DFT results

## clean Ru(0001) surface, reaction Hf(NO3)4 → HfN4O12* (with its ring open) at a full inhibitor layer of aniline (bound by aniline → C6H6N* + ½ H2; 1.9 per nm²), less one molecule per cell,, 1.57 nm² cell, gas at 10 Pa
transition-state theory on r²SCAN+rVV10 results
remark: not checked against measurements; from a constrained structure, not a true saddle; other bonds change too; with estimated vibrations
log10 of the net rate per site in s⁻¹, ignoring competing reactions (150 °C): 4.1
log10 of the net rate per site in s⁻¹, ignoring competing reactions (250 °C): 4.0
log10 of the net rate per site in s⁻¹, ignoring competing reactions (350 °C): 4.0

## non-crystalline Al2O3 with 7.2 surface OH groups per square nanometer, reaction [C2H3O2]* + Mo(cht)(CO)3 → [C2H3O2]Mo(cht)(CO)2* + CO (Mo(cht)(CO)3 = tricarbonyl(cycloheptatriene)molybdenum) at a full inhibitor layer of acetic acid (bound by AcOH + OH* → C2H3O2* + H2O; 5.4 per nm²), 1.11 nm² cell, gas at 10 Pa
transition-state theory on r²SCAN+rVV10 results
remark: not checked against measurements; an unconfirmed saddle; one patch of a glass that a learned potential made; the reference layer relaxed to a lower form; the slab has a lower form; with estimated vibrations
log10 of the net rate per site in s⁻¹, ignoring competing reactions (150 °C): -13.1
log10 of the net rate per site in s⁻¹, ignoring competing reactions (250 °C): -10.8
log10 of the net rate per site in s⁻¹, ignoring competing reactions (350 °C): -9.1

## a-Si3N4 with 4.3 NH2/nm² and 4.3 NH/nm², reaction [C2H3O2]* + TiCl4 → Cl* + [C2H3O2]TiCl3 at a full inhibitor layer of acetic acid (bound by AcOH + NH2* → C2H3O2* + NH3; 4.3 per nm²), less one molecule per cell,, 1.16 nm² cell, gas at 10 Pa
transition-state theory on r²SCAN+rVV10 results
remark: not checked against measurements; its edge-sharing tetrahedra may be unusually reactive; one patch of a glass that a learned potential made; the slab has a lower form; with estimated vibrations
log10 of the net rate per site in s⁻¹, ignoring competing reactions (150 °C): -13.8
log10 of the net rate per site in s⁻¹, ignoring competing reactions (250 °C): -8.7
log10 of the net rate per site in s⁻¹, ignoring competing reactions (350 °C): -6.6

## hydroxylated m-ZrO2(-111), bridging OH coverage 4.5 nm⁻², reaction [C4H9S]* + Ru(EtCp)2 → EtCp* + [C4H9S]Ru(EtCp) (Ru(EtCp)2 = bis(ethylcyclopentadienyl)ruthenium) at a full inhibitor layer of butanethiol (bound by BuSH + OH* → C4H9S* + H2O; 3.0 per nm²), 1.33 nm² cell, gas at 10 Pa
transition-state theory on optB88-vdW//r²SCAN+rVV10 results
remark: not checked against measurements; no saddle was found; the products lie above the transition state; with estimated vibrations
log10 of the net rate per site in s⁻¹, ignoring competing reactions (150 °C): -31.1
log10 of the net rate per site in s⁻¹, ignoring competing reactions (250 °C): -24.3
log10 of the net rate per site in s⁻¹, ignoring competing reactions (350 °C): -19.7

## wz-CoO(0001) with 5.7 bridging OH nm⁻², as a model of the native oxide on cobalt, reaction Ru(tmm)(CO)3 → Ru(tmm)(CO)2* + CO (Ru(tmm)(CO)3 = tricarbonyl(trimethylenemethane)ruthenium) at a full inhibitor layer of acetic acid (bound by AcOH + OH* → C2H3O2* + H2O; 5.7 per nm²), less one molecule per cell,, 1.40 nm² cell, gas at 10 Pa
transition-state theory on HSE06-D3(BJ)//r²SCAN+rVV10 results
remark: not checked against measurements; with estimated vibrations
log10 of the net rate per site in s⁻¹, ignoring competing reactions (150 °C): -20.8
log10 of the net rate per site in s⁻¹, ignoring competing reactions (250 °C): -16.9
log10 of the net rate per site in s⁻¹, ignoring competing reactions (350 °C): -14.3

## methylated amorphous SiO2 (a model of SiOCH), with 2.8 Si-CH3 and 1.4 OH per nm², carrying the product of Ru(chd)(CO)3 → Ru(chd)(CO)2* + CO, reaction Ru(chd)(CO)2* + H2 → RuH(CO)2(chd·H)* (and then RuC8H10O2 leaves to the gas), 1.45 nm² cell, gas at 10 Pa
transition-state theory on rev-vdW-DF2//r²SCAN+rVV10 results
remark: not checked against measurements; an upper limit; one patch of a glass that a learned potential made; the slab may have a lower form
log10 of the net rate per site in s⁻¹, ignoring competing reactions (150 °C): -1.0
log10 of the net rate per site in s⁻¹, ignoring competing reactions (250 °C): -0.3
log10 of the net rate per site in s⁻¹, ignoring competing reactions (350 °C): 0.1
log10 of the net rate per site in s⁻¹, ignoring competing reactions (450 °C): 0.5

## NH2/NH3-terminated AlN(0001), with NH2 on 3/4 and NH3 on 1/4 of the topmost Al atoms, reaction N-H* + MoOF4 → N-MoOF3* + HF, 1.00 nm² cell, gas at 10 Pa
transition-state theory on optB88-vdW//r²SCAN+rVV10 results
remark: r2SCAN+rVV10 missed its lab check on sticking probabilities; an unconfirmed saddle; includes a surface proton's move; other bonds change too; the polar slab has an unscreened field; the saddle may be that of another motion; with estimated vibrations
log10 of the net rate per site in s⁻¹, ignoring competing reactions (150 °C): 2.8
log10 of the net rate per site in s⁻¹, ignoring competing reactions (250 °C): 2.3
log10 of the net rate per site in s⁻¹, ignoring competing reactions (350 °C): 1.9
log10 of the net rate per site in s⁻¹, ignoring competing reactions (450 °C): 1.7

## bare W(110), reaction Mo(CO)6 → Mo(CO)5* + CO* at a full inhibitor layer of 1,3-dimethylimidazol-2-ylidene (bound by IMe → C5H7N2* + ½ H2; 3.4 per nm²), 1.48 nm² cell, gas at 10 Pa
transition-state theory on optB88-vdW//r²SCAN+rVV10 results
remark: not checked against measurements; from a constrained structure, not a true saddle; other bonds change too; the top may be a constrained point on the way into the layer; with estimated vibrations
log10 of the net rate per site in s⁻¹, ignoring competing reactions (150 °C): 4.1
log10 of the net rate per site in s⁻¹, ignoring competing reactions (250 °C): 3.5
log10 of the net rate per site in s⁻¹, ignoring competing reactions (350 °C): 3.0

## clean Cu(111) surface, reaction [C6H13S]* + Ru(EtCp)2 → EtCp* + [C6H13S]Ru(EtCp) (Ru(EtCp)2 = bis(ethylcyclopentadienyl)ruthenium) at a full inhibitor layer of hexanethiol (bound by HexSH → C6H13S* + ½ H2; 6.1 per nm²), 1.48 nm² cell, gas at 10 Pa
transition-state theory on optB88-vdW//r²SCAN+rVV10 results
remark: not checked against measurements; a structure isn't fully relaxed; an inhibitor lifts off the surface, over an unknown barrier; from a constrained structure, not a true saddle; its electronic state is in doubt; the final products' energy is unknown; with estimated vibrations
log10 of the net rate per site in s⁻¹, ignoring competing reactions (150 °C): -70.9
log10 of the net rate per site in s⁻¹, ignoring competing reactions (250 °C): -57.4
log10 of the net rate per site in s⁻¹, ignoring competing reactions (350 °C): -48.3

## Cu2O(100) with a bridging OH density of 5.6 nm⁻², as a model of the native oxide on Cu, reaction RuCpEt(CO)2 → Ru(C5H5)(CO)2* + Et* (RuCpEt(CO)2 = dicarbonyl(cyclopentadienyl)(ethyl)ruthenium), 1.43 nm² cell, gas at 10 Pa
transition-state theory on rev-vdW-DF2//r²SCAN+rVV10 results
remark: this method missed its lab check on sticking probabilities; the path runs on past a lower product; the product can fall back, so it assumes a further step that takes 1 s; the saddle covers only part of the step; with estimated vibrations
log10 of the net rate per site in s⁻¹, ignoring competing reactions (150 °C): -21.9
log10 of the net rate per site in s⁻¹, ignoring competing reactions (250 °C): -20.5
log10 of the net rate per site in s⁻¹, ignoring competing reactions (350 °C): -19.6
log10 of the net rate per site in s⁻¹, ignoring competing reactions (450 °C): -19.0

## clean Pt(111) surface, reaction Mo(MeCp)(CO)2(NO) → Mo(MeCp)(CO)(NO)* + CO* (Mo(MeCp)(CO)2(NO) = dicarbonyl(methylcyclopentadienyl)(nitrosyl)molybdenum), 1.07 nm² cell, gas at 10 Pa
transition-state theory on r²SCAN+rVV10 results
remark: this method missed its lab check on sticking probabilities; a lower path may exist; its electronic state is in doubt; with estimated vibrations
log10 of the net rate per site in s⁻¹, ignoring competing reactions (150 °C): 4.2
log10 of the net rate per site in s⁻¹, ignoring competing reactions (250 °C): 4.2
log10 of the net rate per site in s⁻¹, ignoring competing reactions (350 °C): 4.1
log10 of the net rate per site in s⁻¹, ignoring competing reactions (450 °C): 4.1

## clean TiN(100) surface, reaction [C2H5S]* + Ru(tmm)(CO)3 → [C2H5S]Ru(tmm)(CO)2* + CO (Ru(tmm)(CO)3 = tricarbonyl(trimethylenemethane)ruthenium) at a full inhibitor layer of ethanethiol (bound by EtSH → C2H5S* + ½ H2; 5.0 per nm²), less one molecule per cell,, 1.78 nm² cell, gas at 10 Pa
transition-state theory on optB88-vdW//r²SCAN+rVV10 results
remark: not checked against measurements; an unconfirmed saddle; the separated products may be too high; with estimated vibrations
log10 of the net rate per site in s⁻¹, ignoring competing reactions (150 °C): -8.4
log10 of the net rate per site in s⁻¹, ignoring competing reactions (250 °C): -7.2
log10 of the net rate per site in s⁻¹, ignoring competing reactions (350 °C): -6.4